{"compound": "cubic CdRh2O4", "space_group": "Fd-3m", "system": "neutral rhodium vacancy, 28-atom host supercell", "method": "PBEsol+DMFT", "largest paramagnetic-state d-shell local moment at long times [μB]": 0.395, "max. d-shell μ_inst [μB]": 1.299}
{"compound": "tetragonal silver metaborate", "space_group": "I-42d", "method": "TASK", "average electron effective mass [m₀]": 0.48}
{"compound": "BaSr2Hf3O9", "space_group": "P4/mmm", "method": "DFT-HSE06", "theoretical max. energy gap near EF [eV]": 5.255, "theoretical energy of the lowest unoccupied state relative to the highest occupied state [eV]": 5.255}
{"compound": "orthorhombic ZrNbSb", "space_group": "Pnma", "system": "(100) facet, 14.7-Å-thick slab", "method": "DFT-PBEsol", "DOS within ~0.2 eV of EF [states/eV per atom]": 0.693}
{"compound": "monoclinic Ti2Sn3S4Se6", "space_group": "Cm", "system": "2D sheet, 1L", "method": "vdW-DF-cx", "IP [eV]": 5.9}
{"compound": "orthorhombic Ca2Pt4ZnSn3", "space_group": "C222", "system": "indium substituting for tin (4-fold site), 1 out of 9", "method": "BEEF-vdW", "remark": "doubtful: it includes the strain energy of another functional's geometry", "substitutional energy [eV]": 0.2}
{"compound": "triclinic In7PAs4Sb2", "space_group": "P1", "system": "neutral arsenic-on-indium antisite defect (site 4 of 7), 28-atom host supercell", "method": "DFT-r2SCAN", "average outward breathing displacement of the defect's nearest neighbours [angstrom]": -0.018, "max. displacement of host atoms [angstrom]": 0.027}
{"compound": "CaFeTeO6", "space_group": "P312", "system": "neutral Ca interstitial, 27-atom cell", "method": "DFT-r2SCAN", "total magnetization of the cell [μB]": 14, "largest single-site spin moment (m_max) [μB]": 3.825}
{"compound": "TiZnBi", "system": "film, in (001) orientation,, thickness ≈ 14 Å, indexed as {001} in the underlying tetragonal cell", "method": "HSE03+SOC", "workfunction [eV]": 4.1}
{"compound": "monoclinic HgIn2PbCl4", "space_group": "C2/m", "method": "DFT-r2SCAN", "a-axis length [angstrom]": 13.18, "cell parameter along the b axis [angstrom]": 4.377, "cell parameter along the c axis [angstrom]": 9.025, "density [g/cm^3]": 5.391, "mean nearest-neighbour distance [angstrom]": 2.967, "interaxial angle β in the conventional cell [deg]": 112.8}
{"compound": "HfPdNiAl", "space_group": "P-6m2", "system": "neutral Al-on-Pd antisite, 32-atom cell", "method": "DFT (LDA)", "DOS within ~0.4 eV of EF [states/eV per atom]": 0.519}
{"compound": "Ba3LaTa2O9", "space_group": "P-3m1", "system": "Sb substituting for Ta, 1 in 6", "method": "optB86b-vdW", "remark": "doubtful: the average over energy may be far from the value at the Fermi level itself, and can even change the other way", "DOS within ~0.4 eV of EF [states/eV per atom]": 0.155}
{"compound": "triclinic Na2Li2SnO4", "space_group": "P-1", "method": "DFT-r2SCAN", "median optical transition energy E_med [eV]": 9.236}
{"compound": "tetragonal Fr4HfTe4", "space_group": "I-42m", "system": "(110) facet, 5.5-Å-thick slab", "method": "MS0", "remark": "doubtful: it includes the strain energy of another functional's geometry", "surface formation energy [J/m^2]": 0.2}
{"compound": "cubic GdNi7O12", "space_group": "Im-3", "system": "germanium substituting for nickel (6-fold site), 1 out of 14", "method": "HISS", "remark": "doubtful: the cell isn't fully relaxed", "DOS within ~0.4 eV of EF [states/eV per atom]": 0.075, "spin polarisation in the vicinity of the Fermi level [%]": 100, "total magnetization of the cell [μB]": 28, "largest single-site spin moment (m_max) [μB]": 6.971}
{"compound": "tetragonal Sc2TiAs3", "space_group": "I4/mmm", "system": "(110) facet, 10.6-Å-thick slab", "method": "DFT-PBEsol", "theoretical energy gap [eV]": 0.0}